At the r2SCAN ΔSCF on r2SCAN+rVV10 geometries level, a surface Hf atom (bonded to 5 O, and to O of the adsorbate; 0.8 Å below the adsorbate-free surface's top heavy atom) beside reacted O3 (split into O2 (on Hf) and O (on Hf and O)) on pristine monoclinic HfO2(001) (at a coverage of 0.95/nm²) (remark: its lab check passed, but had no case like this; the surface is metastable, as it has a lower form; its calibration, in a metal, may not carry over; other products may be lower; less sure for a transition metal in a compound) shows a Hf 4f7/2 BE (vs. E_vac of the adsorbate-free surface, one-point calibration to experiment) of 22.00 eV.
According to PBEsol ΔSCF on r2SCAN+rVV10 geometries, a Hf atom (in a molecule with no bond to the surface; bonded to 12 C) of intact adsorbed HfCp2Me2 on amorphous SiO2 with 4.1 OH per nm² (coverage 0.69 per nm²) (remark: its lab check passed, but had no case like this; one small patch, and a learned potential made the glass; the surface is metastable, as it has a lower form; its calibration, in a metal, may not carry over; less sure for a transition metal in a compound) has a Hf 4f7/2 BE (vs. E_vac of the adsorbate-free surface, one-point calibration to experiment) of 20.57 eV.
According to PBEsol ΔSCF on r2SCAN+rVV10 geometries, a Hf atom (in C9H24HfN3; bonded to 3 N, and to Si of the surface) of the adsorbed product of the step Si-H* + Hf(NEtMe)4 → Si-Hf(NEtMe)3* + HNEtMe on dimerized Si(100) (2×1) with a monolayer of H, one on each dimer atom (at a coverage of 0.85/nm²) (remark: its lab check passed, but had no case like this; its calibration, in a metal, may not carry over; the product may have lower forms; less sure for a transition metal in a compound) has a Hf 4f7/2 BE (vs. E_vac of the adsorbate-free surface, one-point calibration to experiment) of 19.78 eV.